First-principles data

| Crystal | System | Functional | Result |
|---|---|---|---|
| gaseous LaH(NHMe)2⁺ | doublet, rearranged, cation of: hydridobis(methylamido)lanthanum | ωB97X-D3(BJ) | shortest lanthanum–nitrogen distance 2.190 Å |
| gaseous [La(NEtMe)3]2 | - | PBE0-D3(BJ) | r_min(La–N), centre to ligand 2.275 Å; d_max(La-N), center to ligand 2.574 Å; q_IAO of the central La 1.08 e; q(La) of the central atom from Bader analysis 2.03 e; separation of the two central atoms 3.811 Å |